r2SCAN meta-GGA gives Y$_3$Ca$_3$P$_3$TeS$_2$ (space group Cm) (remark: doubtful) a conduction-band effective mass of 0.33 m_e.
DFT (PBEsol) predicts that Pb$_4$Mg$_3$Se$_7$ (space group C2/m) has a conduction-band effective mass of 0.21 m_e.
r2SCAN meta-GGA gives ScLu$_3$C$_2$F$_4$ (space group Cm) (remark: doubtful) a conduction-band effective mass of 0.56 m_e.
HSE06 hybrid DFT predicts that KCsTeSe (space group P3m1) has a conduction-band effective mass of 0.36 m_e.
r2SCAN meta-GGA predicts that CdCs$_2$GeS$_2$O$_2$ (space group C2) has a conduction-band effective mass of 0.38 m_e.
DFT (PBEsol) predicts that BaCuAs (space group P213) has a conduction-band effective mass of 0.55 m_e.
r2SCAN meta-GGA predicts that YGe$_2$NbO$_6$ (space group Amm2) has a conduction-band effective mass of 0.68 m_e.
r2SCAN+SOC gives Sr2AsCl (space group R-3m) (remark: doubtful) a conduction-band effective mass of 0.47 m_e.
r2SCAN+rVV10 predicts that Re$_3$MnCa$_2$O$_{16}$ (space group Cm) (remark: doubtful) has a conduction-band effective mass of 7.56 m_e.
r2SCAN meta-GGA predicts that a two-dimensional (2D) nanosheet of CoI$_3$ (space group R$\bar{3}$) (3-layer slab) (remark: doubtful) has a conduction-band effective mass of 6.05 m_e.
PBEsol+D3 predicts that 9R-barium metasilicate has a conduction-band effective mass of 0.40 m_e.
r2SCAN+D3(BJ) gives HfZrTi2S8 (space group P2/m) (remark: doubtful) a conduction-band effective mass of 0.62 m_e.
DFT (PBEsol) predicts that Ga$_3$AlIn$_2$N$_6$ (space group Pm) has a conduction-band effective mass of 0.12 m_e.
HSE06 hybrid DFT predicts that GaZn$_2$NaO$_4$ (space group I$\bar{4}$2m) has a conduction-band effective mass of 0.29 m_e.
r2SCAN+D3(BJ) gives ZrTeHI (space group R3m) a conduction-band effective mass of 0.66 m_e.
rVV10 gives a two-dimensional (2D) nanosheet of ScSiSe$_3$ (space group R$\bar{3}$) (2-layer slab) a conduction-band effective mass of 0.65 m_e.